At the optB88-vdW level, NiPt2Fe (Cmmm) shows a density of states within about 0.4 eV of the Fermi energy of 0.976 states/eV per atom, a spin polarization near the Fermi level of -53.28 % and a maximum atom-resolved spin moment of 3.179 Bohr magnetons. According to r2SCAN meta-GGA, In7N3Sb4 (R3) (external pressure of 6 GPa) has a density of states within about 0.4 eV of the Fermi energy of 0.182 states/eV per atom. At the DFT-LDA level, ZnZrSc4 (P4/mmm) shows a density of states within about 0.4 eV of the Fermi energy of 1.369 states/eV per atom. At the HSEsol level, Cu2Ag3 (Fmmm) shows a density of states within about 0.4 eV of the Fermi energy of 0.221 states/eV per atom. At the r2SCAN meta-GGA level, Cu2SiO4 (I-42d) shows a density of states within about 0.4 eV of the Fermi energy of 0.379 states/eV per atom, a spin polarization near the Fermi level of -81.44 % and a maximum atom-resolved spin moment of 0.698 Bohr magnetons. At the DFT (PBEsol) level, L12 Pd3Fe shows a density of states within about 0.4 eV of the Fermi energy of 1.023 states/eV per atom, a spin polarization near the Fermi level of -50.47 %, a highest Gamma-point phonon wavenumber of the calculated cell of 264.8 cm-1 and a maximum atom-resolved spin moment of 3.318 Bohr magnetons. In experiments on it, the ordered moment is 2.86 μB (Cu3Au type, for Fe). According to r2SCAN+D3(BJ), TiSn3S6Te2 (P3m1) (-3% uniaxial strain along [11-20]) has a density of states within about 0.4 eV of the Fermi energy of 0.261 states/eV per atom, a strain energy E_s of 7.216 meV per atom and a σ_uniaxial (tensile > 0) of -3.167 GPa. According to HSE06 hybrid DFT, CuRuZrSc (Imm2) has a density of states within about 0.4 eV of the Fermi energy of 0.486 states/eV per atom. At the optB88-vdW level, ordered WS1.5Se0.5 (Imm2) (cell parameters taken from Sn2S3Se) shows a density of states within about 0.4 eV of the Fermi energy of 0.601 states/eV per atom. At the DFT (PBEsol) level, Sn3Ga3AuCu2Zr3 (P-1) shows a density of states within about 0.4 eV of the Fermi energy of 0.384 states/eV per atom, an isotropic shear modulus μ (Hill approximation) of 51.20 GPa, an isotropic Young's modulus in the Voigt–Reuss–Hill (VRH) scheme of 133.9 GPa, a highest Gamma-point phonon wavenumber of the calculated cell of 236.3 cm-1, an excess enthalpy over a mechanical mixture of Pmmm ZrAuGaSn and Pmmm ZrCuGaSn of 5.362 meV per atom and a ν (Hill average) of 0.308. At the DFT-LDA level, Ru5CoW2 (I4/mmm) shows a density of states within about 0.4 eV of the Fermi energy of 0.847 states/eV per atom. According to mBEEF, RuCo2NiSi8 (P4/mmm) (+3% biaxial strain in the (001) plane, other dimensions held) has a density of states within about 0.4 eV of the Fermi energy of 0.377 states/eV per atom. At the DFT (PBEsol) level, Sn5Se6 (C2/m) shows a density of states within about 0.4 eV of the Fermi energy of 0.409 states/eV per atom, an isotropic shear modulus μ (Hill approximation) of 20.06 GPa, an isotropic Young's modulus in the Voigt–Reuss–Hill (VRH) scheme of 52.27 GPa, a ν (Hill average) of 0.303, a polycrystalline longitudinal sound velocity of 3.435 km s⁻¹ and a v_t (polycrystal) of 1.827 km s⁻¹. At the PBEsol+D3 level, AuAgBeGeO4 (I-4) shows a density of states within about 0.4 eV of the Fermi energy of 0.350 states/eV per atom. At the HSE06 hybrid DFT level, CuAu-I-type MnIr (under uniaxial strain of +2.25% in the [001] direction, other dimensions fixed) shows a density of states within about 0.4 eV of the Fermi energy of 0.676 states/eV per atom, a spin polarization near the Fermi level of -25.05 % and a maximum atom-resolved spin moment of 4.267 Bohr magnetons. According to optB86b-vdW, AgCuAu2Sc2 (I4/mmm) has a density of states within about 0.4 eV of the Fermi energy of 0.377 states/eV per atom. According to vdW-DF2, In3Zn3Pt2PdZr3 (Imm2) (external pressure of 20 GPa) has a density of states within about 0.4 eV of the Fermi energy of 0.374 states/eV per atom. According to r2SCAN meta-GGA, Pb3Ge4 (R-3m) (cell parameters taken from Sn3Ge4) has a density of states within about 0.4 eV of the Fermi energy of 0.117 states/eV per atom. According to r2SCAN meta-GGA, TlAgSe2 (C2/m) has a density of states within about 0.4 eV of the Fermi energy of 0.498 states/eV per atom. At the AM05 level, anticotunnite magnesium germanide shows a density of states within about 0.4 eV of the Fermi energy of 0.210 states/eV per atom. At the AM05 level, Ir2Hf2Ca (Fmmm) shows a density of states within about 0.4 eV of the Fermi energy of 0.608 states/eV per atom. At the DFT (PBEsol) level, PdNiAs (P-62m) shows a density of states within about 0.4 eV of the Fermi energy of 0.563 states/eV per atom and a highest Gamma-point phonon wavenumber of the calculated cell of 252.3 cm-1. According to revTPSS, W4La2SiGe3C2 (I4mm) (+1.6% [110] uniaxial strain) has a density of states within about 0.4 eV of the Fermi energy of 0.449 states/eV per atom. At the DFT (PBEsol) level, lithium auride (P4/mmm) (m/n superlattice, m = 3, n = 3) shows a density of states within about 0.4 eV of the Fermi energy of 0.287 states/eV per atom.